DFT results

crystal; symmetry; theory; result
orthorhombic Au₄Sb₃Sn; Imm2, No. 44; r2SCAN; "interband ε2 (0.5 eV) 157; interband ε2 (0.75 eV) 60; interband ε2 (1 eV) 35; interband ε2 (1.25 eV) 26; interband ε2 (1.5 eV) 22; interband ε2 (2 eV) 19"
cubic MoV₃; Fm3̄m, No. 225; r2SCAN; "interband ε2 (3 eV) 22; interband ε2 (5 eV) 12"
tetragonal AuIrNi₂; P4/mmm, No. 123; r2SCAN; "interband ε2 (0.5 eV) 139; interband ε2 (0.75 eV) 90; interband ε2 (1 eV) 75; interband ε2 (1.25 eV) 44; interband ε2 (1.5 eV) 41; interband ε2 (2 eV) 22"
orthorhombic Al₃Au₂HfNiZr₂; Amm2, No. 38; r2SCAN; "interband ε2 (0.5 eV) 37; interband ε2 (0.75 eV) 49; interband ε2 (1 eV) 48; interband ε2 (1.25 eV) 35; interband ε2 (1.5 eV) 24; interband ε2 (2 eV) 23"
Ca2Pd6Ge; R-3m; r2SCAN; "interband ε2 (3 eV) 11; interband ε2 (5 eV) 4.7"
tetragonal In₃Sn₄; I4/mmm, No. 139; r2SCAN; "interband ε2 (0.5 eV) 117; interband ε2 (0.75 eV) 87; interband ε2 (1 eV) 69; interband ε2 (1.25 eV) 51; interband ε2 (1.5 eV) 35; interband ε2 (2 eV) 22"
orthorhombic AlCu₅Si; Cmcm, No. 63; r2SCAN; "interband ε2 (0.5 eV) 54; interband ε2 (0.75 eV) 54; interband ε2 (1 eV) 41; interband ε2 (1.25 eV) 35; interband ε2 (1.5 eV) 33; interband ε2 (2 eV) 19"
trigonal C₂Ga₂HfNb₃; P3m1, No. 156; r2SCAN; "interband ε2 (0.5 eV) 58; interband ε2 (0.75 eV) 33; interband ε2 (1 eV) 27; interband ε2 (1.25 eV) 26; interband ε2 (1.5 eV) 21; interband ε2 (2 eV) 18"
tetragonal AuNi; P4/nmm, No. 129; r2SCAN; "interband ε2 (3 eV) 9.2; interband ε2 (5 eV) 5.7"
VMoRu; P4/nmm; r2SCAN; "interband ε2 (3 eV) 29; interband ε2 (5 eV) 14"
Mg3RhPd2Ga3; P-62m; r2SCAN; "interband ε2 (0.5 eV) 73; interband ε2 (0.75 eV) 48; interband ε2 (1 eV) 35; interband ε2 (1.25 eV) 25; interband ε2 (1.5 eV) 22; interband ε2 (2 eV) 12"
hexagonal MnTa₂V₃; P6₃/mmc, No. 194; r2SCAN; "interband ε2 (3 eV) 21; interband ε2 (5 eV) 15"
monoclinic GaPS₂Y₄; P2/m, No. 10; r2SCAN; "interband ε2 (0.5 eV) 23; interband ε2 (0.75 eV) 27; interband ε2 (1 eV) 21; interband ε2 (1.25 eV) 16; interband ε2 (1.5 eV) 12; interband ε2 (2 eV) 8.5"
monoclinic GaZnZr₂; P2₁/m, No. 11; r2SCAN; "interband ε2 (0.5 eV) 38; interband ε2 (0.75 eV) 26; interband ε2 (1 eV) 20; interband ε2 (1.25 eV) 18; interband ε2 (1.5 eV) 14; interband ε2 (2 eV) 13"
hexagonal C₂Cr₄GaZn; P6̄m2, No. 187; r2SCAN; "interband ε2 (0.5 eV) 24; interband ε2 (0.75 eV) 31; interband ε2 (1 eV) 50; interband ε2 (1.25 eV) 42; interband ε2 (1.5 eV) 29; interband ε2 (2 eV) 19"
LaMgRuIn3; Pmma; r2SCAN; "interband ε2 (0.5 eV) 38; interband ε2 (0.75 eV) 22; interband ε2 (1 eV) 19; interband ε2 (1.25 eV) 20; interband ε2 (1.5 eV) 25; interband ε2 (2 eV) 25"
monoclinic GaMgZn₃; P2₁/m, No. 11; r2SCAN; "interband ε2 (0.5 eV) 91; interband ε2 (0.75 eV) 84; interband ε2 (1 eV) 73; interband ε2 (1.25 eV) 56; interband ε2 (1.5 eV) 46; interband ε2 (2 eV) 36"
orthorhombic Al₂Cu₃Pd₃; Pmmm, No. 47; r2SCAN; "interband ε2 (3 eV) 8.9; interband ε2 (5 eV) 5.8"
orthorhombic Al₆AuNi₅; Cmmm, No. 65; r2SCAN; "interband ε2 (0.5 eV) 18; interband ε2 (0.75 eV) 4.5; interband ε2 (1 eV) 2.4; interband ε2 (1.25 eV) 2.0; interband ε2 (1.5 eV) 3.9; interband ε2 (2 eV) 9.9"
Hf3ZrAs2P2; P3m1; r2SCAN; "interband ε2 (0.5 eV) 50; interband ε2 (0.75 eV) 40; interband ε2 (1 eV) 34; interband ε2 (1.25 eV) 29; interband ε2 (1.5 eV) 24; interband ε2 (2 eV) 16"
cubic AgBPd₃; Pm3̄m, No. 221; r2SCAN; "interband ε2 (0.5 eV) 35; interband ε2 (0.75 eV) 37; interband ε2 (1 eV) 50; interband ε2 (1.25 eV) 42; interband ε2 (1.5 eV) 34; interband ε2 (2 eV) 31"
orthorhombic AuTa₂; Fmmm, No. 69; r2SCAN; "interband ε2 (3 eV) 17; interband ε2 (5 eV) 13"
hexagonal HoNiP; P6₃/mmc, No. 194; r2SCAN; "interband ε2 (3 eV) 5.9; interband ε2 (5 eV) 8.8"
hexagonal GeNiPd; P6̄2m, No. 189; r2SCAN; "interband ε2 (3 eV) 13; interband ε2 (5 eV) 8.3"
BaGaAsF; P4/nmm; r2SCAN; "interband ε2 (3 eV) 5.6; interband ε2 (5 eV) 12"
tetragonal Ba₂Ga₄MgSn₃; P4̄m2, No. 115; r2SCAN; "interband ε2 (0.5 eV) 45; interband ε2 (0.75 eV) 38; interband ε2 (1 eV) 32; interband ε2 (1.25 eV) 29; interband ε2 (1.5 eV) 28; interband ε2 (2 eV) 23"
orthorhombic Bi₂CaIn₂; Cmcm, No. 63; r2SCAN+rVV10; "interband ε2 (3 eV) 14; interband ε2 (5 eV) 3.8"
orthorhombic Pd₄PtZn₃; Pmmm, No. 47; r2SCAN; "interband ε2 (0.5 eV) 82; interband ε2 (0.75 eV) 39; interband ε2 (1 eV) 29; interband ε2 (1.25 eV) 26; interband ε2 (1.5 eV) 25; interband ε2 (2 eV) 20"
rhombohedral Cu₂Y₂Zn₁₅; R3̄m, No. 166; r2SCAN; "interband ε2 (0.5 eV) 139; interband ε2 (0.75 eV) 61; interband ε2 (1 eV) 38; interband ε2 (1.25 eV) 27; interband ε2 (1.5 eV) 23; interband ε2 (2 eV) 16"
FeNi2Rh5; I4/mmm; r2SCAN; "interband ε2 (0.5 eV) 192; interband ε2 (0.75 eV) 109; interband ε2 (1 eV) 73; interband ε2 (1.25 eV) 53; interband ε2 (1.5 eV) 45; interband ε2 (2 eV) 32"
orthorhombic GaLaMg₂; Cmcm, No. 63; r2SCAN; "interband ε2 (0.5 eV) 35; interband ε2 (0.75 eV) 30; interband ε2 (1 eV) 37; interband ε2 (1.25 eV) 39; interband ε2 (1.5 eV) 46; interband ε2 (2 eV) 25"
cubic NiRuScZr; F4̄3m, No. 216; r2SCAN; "interband ε2 (3 eV) 15; interband ε2 (5 eV) 10"